Computed values

formula  space group  theory  result
Hf3Cu4Si2 (hafnium copper silicide)  P-62m  r²SCAN  DOS at E_F with SOC 0.33 per eV per atom; spin-orbit-corrected cohesive energy E_coh 5.30 eV atom⁻¹
Sr-Ca-Mg-In compound SrCaMgIn  F-43m  r²SCAN  shortest Ca–Mg distance 3.45 angstrom; shortest Sr–In distance 3.45 angstrom; shortest Sr–Mg distance 3.45 angstrom